Ba₂CdPoO₆ in #225, point defect N_O, 1-in-24 replacement by r2SCAN+rVV10 → net spin moment of the cell 1.074 μB, largest spin moment on one atom 0.789 μB
Rb2NiCl5 in I4mm, K substituting for Rb, 1 in 8 by r2SCAN → net spin moment of the cell 4 μB, largest spin moment on one atom 0.857 μB
ordered In₀.₇₅Al₀.₂₅As₀.₇₅Sb₀.₂₅ in #25, neutral point defect Al_Sb, 32-atom supercell by r2SCAN+D4 (remark: doubtful: the moment doesn't fit the electron count, so bands are partly filled on this k-mesh) → net spin moment of the cell 1.51 μB, largest spin moment on one atom 0.233 μB
Sr₃SSe₂ in #71, neutral point defect V_Se, 30-atom supercell by r2SCAN → net spin moment of the cell 0.002 μB, largest spin moment on one atom 0.000 μB
ordered Ga₀.₆₂₅Al₀.₃₇₅P₀.₃₇₅As₀.₆₂₅ in #156, point defect Si_Ga (site 1 of 5), 1-in-15 replacement by PBEsol (remark: doubtful) → net spin moment of the cell 0.368 μB, largest spin moment on one atom 0.045 μB
scheelite-type BaWO₄ in #88, point defect Fe_W, 1-in-4 replacement by r2SCAN → net spin moment of the cell 2 μB, largest spin moment on one atom 1.350 μB
USeO₅ in #11, point defect N_O (site 1 of 3), 1-in-20 replacement by r2SCAN+D3(BJ) → net spin moment of the cell 1 μB, largest spin moment on one atom 0.597 μB
uranium cadmium oxide (UCdO₄) in #65, neutral point defect V_U, 24-atom supercell by PBEsol+SOC (remark: doubtful: the moment doesn't fit the electron count, so bands are partly filled on this k-mesh) → net spin moment of the cell 2.258 μB, largest spin moment on one atom 0.687 μB, largest orbital moment on one atom, in size 0.022 μB
ordered K₁.₅Na₀.₅FeO₄ in #164, point defect Ru_Fe, 1-in-6 replacement by PBEsol → net spin moment of the cell 12 μB, largest spin moment on one atom 1.240 μB
ordered Hf₀.₈Zr₀.₂S₀.₄Se₁.₆ in #156, neutral point defect V_Se (site 6 of 8), 45-atom supercell by rVV10 (remark: doubtful) → net spin moment of the cell 0.189 μB, largest spin moment on one atom 0.018 μB
Cu2MnZrS4 in Fmm2, Fe substituting for Mn, 1 in 4 by r2SCAN → net spin moment of the cell 1 μB, largest spin moment on one atom 4.177 μB
magnesium titanium fluoride (MgTiF₆) in #148, point defect Sb_Ti, 1-in-4 replacement by WC → net spin moment of the cell 1 μB, largest spin moment on one atom 0.294 μB